Calculations on TaRhP(010) surface (space group No. 62) (5.6 Å thick layer) with HSE06 (remark: doubtful: it includes the strain energy of another functional's geometry) yield a surface energy of 2.37 J/m2.